Simulation summary

With DFT-PBEsol, we obtain for a neutral F vacancy in KRbAgAlF6 (space group F-43m) (40-atom cell) a net spin magnetization integrated over the cell of 1 Bohr magnetons and a largest single-site spin moment (m_max) of 0.160 Bohr magnetons.
Calculations on Cs₄Si₂As₃P (space group Cm, #8) with DFT-PBEsol yield a formation energy from the elements of -0.49 eV per atom.
Calculations on palladium substituting for iridium (site 2 of 5) in Al₈Co₃Ir₅ (space group Amm2, #38) (Pd doping level: 20%) with DFT-PBE yield a density of states within about 0.4 eV of the Fermi energy of 0.365 states/eV per atom.
With DFT (LDA), we obtain for the (110) zinc-blende aluminium nitride surface (18.6 Å thick) (remark: doubtful: it includes the strain energy of another functional's geometry) a surface energy of 2.56 J/m^2.
With DFT-PBEsol, we obtain for the (112̄0) ZnCdS₂ surface (space group R3m, #160) (3.9 Å thick) an electron affinity (EA) of 3.64 eV.
With DFT-PBEsol, we obtain for boron substituting for carbon (site 3 of 3) in Si₄C₃Ge (space group Pm, #6) (B doping level: 16.7%) a cell length a of 5.517 Å, a length of lattice vector b of 3.174 Å, a c of 5.796 Å, an average bond length at the dopant site (4 nearest neighbors) of 1.950 Å and a ΔV_atom/V_atom of 1.795 %.
Calculations on a neutral Pd-on-Hg antisite in potarite (PdHg) (space group P4/mmm) (32-atom cell, Pd-rich) with SevenNet-l3i5 (machine-learned potential) yield a formation energy of -0.43 eV.
Calculations on NaK₂SbS₄ (space group I4̄2m, #121) with DFT-r2SCAN yield a formation energy from the elements of -1.05 eV per atom.